With B3PW91, we obtain for MgAg2HfTe4 [I-42m] a calculated band gap of 2.26 eV.
Calculations on LiGeP [P3m1] with PET-MAD-S 1.6+D3(BJ) (machine-learned potential) yield a bulk modulus of 47 GPa.